First-principles data

Crystal  Symmetry  Case  Functional  Remark  Result
argutite (GeO₂)  -  Tc_Ge, overall spin moment 2 μB when the defect charge is +1, 3 μB when it is 0  r²SCAN  such values missed their lab check  full width at half maximum of the emission band at 0 K for electron capture at charge +1 0.59 eV
rutile (TiO₂)  -  Mo_Ti, overall spin moment 0 μB when the defect charge is +2, 1 μB when it is +1  HSE06  depends on the cell's size; the host also self-traps holes; such values missed their lab check  full width at half maximum of the emission band at 0 K for hole capture at charge +1 0.49 eV
3C-SiC  F-43m  Mo on Si's site, net spin 0 μB at charge +2 and 1 μB at charge +1  HSE06  such values missed their lab check  full width at half maximum of the emission band at 0 K for electron capture at charge +2 0.40 eV
m-HfO₂  -  nearest-neighbor Si_Hf–Nb_Hf pair, overall spin moment 0 μB when the defect charge is +1, 1 μB when it is 0  DD-r²SCAN  the host also self-traps holes; such values missed their lab check  full width at half maximum of the emission band at 0 K for hole capture at charge 0 0.57 eV
wurtzite AlN  P6₃mc, No. 186  Re_Al, overall spin moment 2 μB when the defect charge is +2, 1 μB when it is +1  HSE06  such values missed their lab check  full width at half maximum of the emission band at 0 K for electron capture at charge +2 0.46 eV; full width at half maximum of the emission band at 0 K for hole capture at charge +1 0.46 eV
θ-Al2O3  C2/m  vacancy of Al, on the Al site with 4 O neighbours at a mean 1.77 Å, net spin 2 μB at charge -1 and 1 μB at charge -2, in a metastable form at charge -2  HSE06  such values missed their lab check  full width at half maximum of the emission band at 0 K for hole capture at charge -2 0.67 eV
hexagonal GaN  -  nearest-neighbor V_Ga–Mg_Ga pair, overall spin moment 1 μB when the defect charge is +1, 0 μB when it is 0  HSE06  such values missed their lab check  full width at half maximum of the emission band at 0 K for electron capture at charge +1 0.43 eV; full width at half maximum of the emission band at 0 K for hole capture at charge 0 0.32 eV
diamond cubic Si  Fd-3m  Pt on Si's site next to Se on Si's site, net spin 1 μB at charge +1 and 2 μB at charge 0  DD-r²SCAN  the spin is unsure; such values missed their lab check  full width at half maximum of the emission band at 0 K for electron capture at charge +1 0.11 eV; full width at half maximum of the emission band at 0 K for hole capture at charge 0 0.12 eV
bixbyite In₂O₃  Ia3̄, No. 206  Co_In, In sublattice position coordinated by 6 O atoms, mean separation 2.18 Å, total spin magnetization 1 μB (charge state +1), 2 μB (charge state 0), metastable state of the 0 defect  HISS  a lower electronic state was found; such values missed their lab check  full width at half maximum of the emission band at 0 K for electron capture at charge +1 0.51 eV
wurtzite ZnO  P6₃mc, No. 186  As_O, overall spin moment 1 μB when the defect charge is 0, 0 μB when it is -1  r²SCAN  such values missed their lab check  full width at half maximum of the emission band at 0 K for hole capture at charge -1 0.34 eV
cubic Y2O3  Ia-3  Fe on Y's site, on the Y site with 6 O neighbours at a mean 2.28 Å, net spin 5 μB at charge 0 and 4 μB at charge -1  HISS  the host also self-traps holes; such values missed their lab check  full width at half maximum of the emission band at 0 K for hole capture at charge -1 0.63 eV
diamond (C)  -  nearest-neighbor Hᵢ–V_C pair, overall spin moment 1 μB when the defect charge is 0, 2 μB when it is -1  HSE06  may be a broken-symmetry spin state; such values missed their lab check  full width at half maximum of the emission band at 0 K for electron capture at charge 0 0.22 eV; full width at half maximum of the emission band at 0 K for hole capture at charge -1 0.24 eV
β-Si₃N₄  P6₃/m, No. 176  nearest-neighbor Oᵢ–Hf_Si pair, spin magnetic moments of 1 and 0 μB in charge states -1 and -2, respectively, metastable in charge state -2  HISS  one charge is never the lowest (negative U); such values missed their lab check  full width at half maximum of the emission band at 0 K for electron capture at charge -1 0.70 eV; full width at half maximum of the emission band at 0 K for hole capture at charge -2 0.55 eV
baddeleyite (ZrO₂)  -  Cᵢ, spin magnetic moments of 1 and 0 μB in charge states +3 and +2, respectively, metastable in charge state +2  DD-r²SCAN  one charge is never the lowest (negative U); the host also self-traps holes; such values missed their lab check  full width at half maximum of the emission band at 0 K for hole capture at charge +2 0.72 eV
Si2N2O  Cmc21  Cu on Si's site, net spin 2 μB at charge -1 and 1 μB at charge -2  HSE06  such values missed their lab check  full width at half maximum of the emission band at 0 K for electron capture at charge -1 0.56 eV; full width at half maximum of the emission band at 0 K for hole capture at charge -2 0.54 eV
zinc-blende ZnSe  F4̄3m, No. 216  Sn_Zn, overall spin moment 0 μB when the defect charge is +2, 1 μB when it is +1  HSE06  such values missed their lab check  full width at half maximum of the emission band at 0 K for electron capture at charge +2 0.26 eV; full width at half maximum of the emission band at 0 K for hole capture at charge +1 0.24 eV
HfSiO4  I41/amd  N on O's site, net spin 1 μB at charge +2 and 0 μB at charge +1, in a metastable form at charge +2  HISS  one charge is never the lowest (negative U); the same atoms are lower as another defect; the spin is unsure; such values missed their lab check  full width at half maximum of the emission band at 0 K for electron capture at charge +2 0.65 eV
low quartz (SiO₂)  -  nearest-neighbor V_Si–Zr_Si pair, overall spin moment 1 μB when the defect charge is -1, 0 μB when it is -2  HISS  the same atoms are lower as another defect; it has rearranged away from the named sites; such values missed their lab check  full width at half maximum of the emission band at 0 K for electron capture at charge -1 0.71 eV; full width at half maximum of the emission band at 0 K for hole capture at charge -2 0.70 eV
zinc-blende GaAs  F4̄3m, No. 216  Mo_Ga, overall spin moment 2 μB when the defect charge is +1, 1 μB when it is 0  r²SCAN  the spin is unsure; such values missed their lab check  full width at half maximum of the emission band at 0 K for electron capture at charge +1 0.09 eV; full width at half maximum of the emission band at 0 K for hole capture at charge 0 0.09 eV
CuAu-type In₀.₅Ga₀.₅As  -  Ta_Ga, overall spin moment 0 μB when the defect charge is +2, 1 μB when it is +1  r²SCAN  such values missed their lab check  full width at half maximum of the emission band at 0 K for electron capture at charge +2 0.11 eV
InGaZnO₄  P2/m, No. 10  nearest-neighbor V_Zn–Sn_In pair, ordered-cation cell, In site, coordination number 6 (O), d_avg = 2.19 Å, M = 1 μB (q = 0), M = 0 μB (q = -1)  DD-r²SCAN  one charge is never the lowest (negative U); such values missed their lab check  full width at half maximum of the emission band at 0 K for electron capture at charge 0 0.49 eV
zinc-blende GaP  F-43m  vacancy of Ga, net spin 1 μB at charge -2 and 0 μB at charge -3  DD-r²SCAN  such values missed their lab check  full width at half maximum of the emission band at 0 K for electron capture at charge -2 0.19 eV; full width at half maximum of the emission band at 0 K for hole capture at charge -3 0.13 eV
ordered Hf₀.₅Zr₀.₅O₂  Pc, No. 7  nearest-neighbor V_O–Si_Hf pair, on the O sublattice with 2 Hf and 1 Zr neighbours, average bond length 2.11 Å, total magnetization 1 μB for q = +1 and 0 μB for q = 0, in a metastable structure at q = +1  DD-r²SCAN  it has rearranged away from the named sites; one charge is never the lowest (negative U); the host also self-traps holes; such values missed their lab check  full width at half maximum of the emission band at 0 K for hole capture at charge 0 0.56 eV
zircon-type ZrSiO₄  -  V_Zr, overall spin moment 1 μB when the defect charge is -1, 0 μB when it is -2  HSE06  one charge is never the lowest (negative U); such values missed their lab check  full width at half maximum of the emission band at 0 K for electron capture at charge -1 0.67 eV